formula & space group & system & functional & remark & volume per atom [Å³/atom] \\
\hline
SrCu2Se2 (strontium copper selenide) & C2/c & - & PET-OMat-S (machine-learned potential) & - & 23.4 \\
SbP & C2/m & - & PET-OMat-S (machine-learned potential) & - & 28.5 \\
Ag2TiSSe2 & Cmc2_1 & - & r2SCAN & - & 23.9 \\
MnAl2Ge & Cmcm & spins ferromagnetic & MS1 & doubtful & 14.6 \\
PbSbSe2I & C2/m & - & PET-MAD-S 1.6+D3(BJ) (machine-learned potential) & - & 32.6 \\
BaSc2HfO6 (barium scandium hafnium oxide) & P4/mmm & - & MACE-MPA-0+D3(BJ) (machine-learned potential) & - & 13.0 \\
SnCo2SeS2 & C2/m & - & PBEsol & - & 16.3 \\
Ga7As4Sb3 & R3 & - & r2SCAN & - & 25.2 \\
Ba2CoHgO4 (barium cobalt mercury oxide) & P2/m & - & PET-OMat-S (machine-learned potential) & - & 24.1 \\
ordered CdS0.5Se0.25Te0.25 & P3m1 & -2% uniaxial strain along [0001] & MACE-MPA-0 (machine-learned potential) & - & 29.6 \\
Ba2YBiO2Te3 & Cm & - & MACE-MPA-0 (machine-learned potential) & - & 30.3 \\
Cd2GaBiO6 (cadmium gallium bismuth oxide) & R3 & - & PBEsol+D3(BJ) & - & 12.3 \\
MgZn2O3 (magnesium zinc oxide) & P3m1 & +1.2% uniaxial strain along [11-20] & r2SCAN & - & 11.8 \\
CeFeSi (cerium iron silicide) & P4/nmm & +1.5% biaxial strain in the (001) plane & PET-OMat-S (machine-learned potential) & - & 18.4 \\
Sn3Bi2Se3Te3 & C2/m & +3% biaxial strain in the (010) plane & PBEsol & - & 31.8 \\
Ti2V2C3 (titanium vanadium carbide) & R3m & - & PBEsol & - & 10.4 \\